We ran the study of a defect in DD-RSH-CAM (with r2SCAN+rVV10's lattice and size correction) on V(Se) in Hg2Cd2ZnSe5 in I-4m2, tetragonal and found that its DD-RSH-CAM energy separation between the deepest anion vacancy level and the nearer band edge is 0.30 eV and its depth of the defect donor level below the conduction band edge (DD-RSH-CAM functional) is 0.30 eV.
We ran the study of a defect in DD-RSH-CAM (with r2SCAN+rVV10's lattice and size correction) on V(Se) in HgCd2Se3 in Cc, monoclinic and found that its DD-RSH-CAM energy separation between the deepest anion vacancy level and the nearer band edge is 0.22 eV and its depth of the defect donor level below the conduction band edge (DD-RSH-CAM functional) is 0.22 eV.